AlSi₂C₂N [P6₃mc, hexagonal], temperature: 300
functional: DFT-HSE06
HSE06 κph(300 K) along the crystallographic c axis from the Peierls–Boltzmann equation: 206.86 W/(m·K)

ZnBeS₂ [P4̄m2, tetragonal], temperature: 300
functional: DFT-r2SCAN
lattice contribution to the thermal conductivity at room temperature, maximized over direction (Boltzmann equation, r2SCAN functional): 31.05 W/(m·K)
isotope-pure κph at room temperature, averaged over directions (BTE, r2SCAN): 30.27 W/(m·K)
four-phonon (4ph) share of scattering among the phonons responsible for heat transport at room temperature from the Peierls–Boltzmann equation in r2SCAN: 7.1 %
MFP below which phonons contribute 50% of κ_lat at room temperature (r²SCAN, BTE): 139.4 nm
lattice thermal conductivity along the a axis at room temperature from the Boltzmann transport equation with r2SCAN: 31.05 W/(m·K)
κph(300 K) parallel to b from the Peierls–Boltzmann equation at the r²SCAN level: 31.05 W/(m·K)

ZnIn₃N₄ [P4̄3m, cubic]
functional: DFT-r2SCAN
compression modulus: 137 GPa

YSc2Zr2N5 [C2/m], (201) surface
functional: DFT-r2SCAN
specific surface energy: 1.42 J/m2